Calculated properties

formula, space group, case, method, result
AlPaTiO6, No. 149, -, DFT (r2SCAN), formation energy from the elements -3.5 eV per atom
Lu2CBr2, No. 166, -, r2SCAN+rVV10, crystal density 7.90 g/cm³; energy above the convex hull of competing phases -76 meV atom⁻¹; energy of cohesion 5.52 eV per atom
VO2F·H2O, No. 8, -, r2SCAN+rVV10, crystal density 2.82 g/cm³; energy above the convex hull of competing phases 54 meV atom⁻¹; energy of cohesion 4.66 eV per atom
ordered Rb0.5K0.5Sn2, No. 216, compare: mixture, RPBE, V_RPBE 34.56 A^3/atom; ΔE_f (RPBE) -0.120 eV per atom
CsPt2P2, I4/mmm, -, DFT (r2SCAN), volume per atom 25 A^3/atom
YbCuSb2, No. 129, -, linear response in PBEsol, λ 0.27
Cs2LaLuS4, No. 164, -, "r2SCAN, of the electrons alone", optical birefringence 0.135; refractive index 2.150
BNH2, No. 31, -, r2SCAN+rVV10, calculated direct band gap 6.45 eV